Calculated properties

adsorbed iridium cluster of 3 atoms on clean InP(110), lowest form found, including any reaction with the surface; GGA-PBEsol (remark: the same calculation in r2SCAN+rVV10 missed its lab check; an atom lies within the surface; may include a change of the surface itself; it reacts with the surface, and a lower structure may well be missing); island binding energy per atom with respect to well-separated adatoms (> 0 if bound) 1.42 eV
H at an O vacancy site in amorphous In Zn oxide with In and Zn in the atomic ratio 1:2, charge +1, with H bonded to Zn at 1.83 Å, In at 1.95 Å, In at 2.16 Å, and 2.72 Å from the nearest O; r²SCAN (remark: a learned potential made the glass; this method's wavenumbers just missed their lab check); highest H vibrational frequency in the harmonic approximation 1279 cm-1; Bader atomic charge of H -0.49 e
Al(CH3)Cl(ads) → Al(CH3)(ads) + Cl(ads) on the Co(0001) surface; optB88-vdW//rev-vdW-DF2 (remark: this method puts whole depositions too far uphill); reaction energy with each species adsorbed separately -0.21 eV
outward hopping of atomic C at the Pd(100) facet, 1.6 C atoms/nm², from its most stable site up to 2.15 Å deep to that on the surface; rev-vdW-DF2 + harmonic transition-state theory; decadic logarithm of the 200 °C rate coefficient in s⁻¹ 4.3; decadic logarithm of the 300 °C rate coefficient in s⁻¹ 5.8; decadic logarithm of the 400 °C rate coefficient in s⁻¹ 6.9